Compound; Space group; Case; Functional; Remark; Rigid ΔW_sep per Fe atom (doped minus pure crystal) [eV]; Critical stress σc for rigid cleavage, estimated at the r²SCAN peak-stress opening [GPa]; Peak traction change Δσ_max/σ_max,0 relative to the pure crystal (estimated at the r²SCAN peak opening) [%]
copper (Cu); #225; (111) cleavage with Fe replacing Cu atoms at the fracture plane, Fe areal density 4.52 nm⁻², i.e. 1 per 4 in-plane primitive cells, uncharged cell, interlayer spacing 2.06 Å at the cut; PBEsol on rescaled r2SCAN geometries; not checked against measurements; 0.15; 24.6; 3.6